Calculated properties

TASK predicts that BNbO<sub>4</sub> (F-43m) has a calculated widest DOS gap near the Fermi level E<sub>F</sub> of 5.450 eV and a calculated energy gap between occupied and unoccupied states of 5.450 eV.

DFT (PBEsol) predicts that Ca2Ga4SnGe (Cmmm) has an electronic density of states near the Fermi level (within about 0.4 eV) of 0.426 states/eV per atom and a mixing enthalpy with respect to P4/mmm CaGa<sub>2</sub>Sn and P4/mmm CaGa<sub>2</sub>Ge of 5.785 meV atom⁻¹.

r2SCAN+SOC predicts that the (11-20) surface of HfV3C4 (R-3m) (4.5 Å film) has a work function of 4.1 eV.

DFT (PBEsol) predicts that the N<sub>i</sub>[0] defect in MgZrGa<sub>2</sub> (P4/mmm) (simulation box of 32 atoms) has an electronic density of states near the Fermi level (within about 0.4 eV) of 0.343 states/eV per atom.

optPBE-vdW predicts that Mg<sub>3</sub>Pt<sub>2</sub>PdGa<sub>3</sub> (P-62m) has an electronic density of states near the Fermi level (within about 0.2 eV) of 0.376 states/eV per atom.

DFT (PBEsol) gives CoCu<sub>2</sub>Al<sub>3</sub> (P3m1) a lowest zone-center optical phonon frequency (negative if imaginary) of 69.60 cm-1.

DFT (r2SCAN) predicts that an ultrathin sheet of YZnPS has an electron affinity (EA) of 5.0 eV.

MS1 gives Sc<sub>2</sub>Pd<sub>2</sub>Sn (P4/mbm) (remark: doubtful: it includes the strain energy of another functional's geometry) a formation energy of -1.0 eV per atom.

DFT (PBEsol) gives Te substituting for Sb in CaCuSb (P63/mmc) (1 in 8) a unit-cell edge length a of 4.416 Å, a c lattice constant of 8.020 Å, a mean distance between the dopant and its 3 nearest neighbours of 2.595 Å and a relative change in mean atomic volume of -0.096 %.

DFT (r2SCAN) gives the H<sub>O</sub> defect (site 1 of 3) in Sr<sub>3</sub>Fe<sub>2</sub>O<sub>7</sub> (I4/mmm) (1-in-28 replacement) (remark: doubtful) a spin polarization around the Fermi energy of 32.05 %.

DFT (r2SCAN) gives LaPd4In2 (I4/mmm) a volume per atom of 19 A^3/atom.

DFT (PBEsol) gives K<sub>2</sub>PbSeTe (P2<sub>1</sub>/m) a directionally averaged hole effective mass (harmonic mean) of 0.615 m₀.

hybrid DFT (HSE06) predicts that Pt_Hg in stannite SnHgCu₂Te₄ (1 out of 4) has a calculated energy gap between occupied and unoccupied states of 0.000 eV.

DFT (r2SCAN) predicts that InPd<sub>2</sub>SbBi (C2/m) has a calculated VBM–CBM gap of 0.0 eV.

DFT (LDA) gives the (11-20) YAgSe<sub>2</sub> surface (P-3m1) (slab thickness = 8.0 Å) an electron affinity (EA) of 4.1 eV.

DFT (r2SCAN) gives the Si<sub>Al</sub> defect in NiZnAl<sub>4</sub> (Fddd) (1-in-16 replacement) a ΔE<sub>sub</sub> of 0.2 eV.